DFT results

According to HSE06 ΔSCF on r2SCAN+rVV10 geometries, an F atom (bonded to C; F-C 1.31 Å; one of 4 alike) of intact adsorbed hexafluorobutadiene on F-terminated m-HfO2(-111) (18.3 F nm⁻²) (coverage 0.76 × 10¹⁴ cm⁻²) (remark: its lab check passed, but had no case like this; the surface is metastable, as it has a lower form) has a binding energy Eb of the fluorine 1s level with respect to the vacuum level of the surface without adsorbates (calibrated to one measured line) of 694.26 eV.